DFT results

* aq. reaction forming SiF(OH)2(ONH2) plus Si(OH)4 from NH2OH plus Si(OH)3(OSiF(OH)2), undissociated solutes at 1 mol L⁻¹ in pure water, no explicit solvent molecules: ωB97M-V/C-PCM//B3LYP-D4 (remark: checked against only a few measurements) change in Gibbs energy on reaction at 25 °C 21.0 kJ mol⁻¹
* aqueous reaction H4F2O3Si3 (SMILES F[Si]1(F)O[SiH2]O[SiH2]O1) + H3PO4 → SiF2(OP(O)(OH)2)(OSiH2OSiH2OH), undissociated solutes at 1 mol L⁻¹ in pure water, no explicit solvent molecules: PBE0-D3(BJ)/SMD//B3LYP-D4 (remark: checked against only a few measurements) change in Gibbs energy on reaction at 25 °C 8.0 kJ mol⁻¹
* reaction SiF2(SiH3)2 + H3PO4 → SiF2(SiH3)(OP(O)(OH)2) + SiH4 in aqueous solution, undissociated solutes at 1 mol L⁻¹ in pure water, no explicit solvent molecules: PBE0-D3(BJ)/SMD//B3LYP-D4 (remark: checked against only a few measurements) change in Gibbs energy on reaction at 25 °C -96.9 kJ mol⁻¹
* reaction of Si(OH)(CH3)3 with H2O in water to give CH4 and Si(OH)2(CH3)2, undissociated solutes at 1 mol L⁻¹ in pure water, no explicit solvent molecules: ωB97M-V/SMD//B3LYP-D4 (remark: checked against only a few measurements) change in Gibbs energy on reaction at 25 °C -106.1 kJ mol⁻¹, reaction electronic energy -96.5 kJ mol⁻¹